Computed values

- Ag2Nb3TeS6 (Amm2): r²SCAN electrons per atom (filled shells, Ag 4d) 9.9, band centre from the Fermi level (filled shells, Ag 4d) -3.77 eV, electrons per atom (filled shells, Nb 4d) 4.2, electrons per atom (filled shells, Te 5s) 1.9, band centre from the Fermi level (filled shells, Te 5s) -10.86 eV, electrons per atom (filled shells, Te 5p) 4.2
- Ni₂AuGa₂ (#127): r²SCAN resistivity times mean free path along worst axis 17.0 ×10⁻¹⁶ Ω m²
- Ba₄Fe₂S₄I₅ (#87): r2SCAN+rVV10 shifted to the HSE06 gap calculated onset above band gap 0.29 eV, onset of direct absorption at 10 per μm 3.14 eV, direct absorption at 589 nm 0.00 per μm, efficiency of an ideal solar cell 0.5 μm thick by direct absorption 8.1 %
- Sr2GaN (Pnma): r2SCAN+rVV10 wavelength (dip in reflectance) 640 nm, reflectance (dip in reflectance) 20 %